Calculated properties

bixbyite indium(III) oxide, defect pair of nitrogen at the oxygen position and titanium at the indium position, charge +1, spin 1/2, on the In site with 6 O at a mean 2.19 Å, about C1 symmetry, nucleus: In with 5 O at 2.09 to 2.20 Å and 1 N at 2.50 Å, 2.5 Å from the atom with the most spin; PBEsol on HSE06 geometries (remark: this charge is never the stable one; the isotropic part lacks core polarization); Fermi contact hyperfine parameter a of ¹¹⁵In -151 MHz; anisotropic ¹¹⁵In hyperfine interaction constant b (A∥ = a + 2b) 9.11 MHz